Calculated properties

Task: estimate the DFT (PBEsol) result for the (11-20) surface of Pb3S2Se (P-3m1) (4.2 Å film).
Answer: E_vac − E_VBM 4.82 eV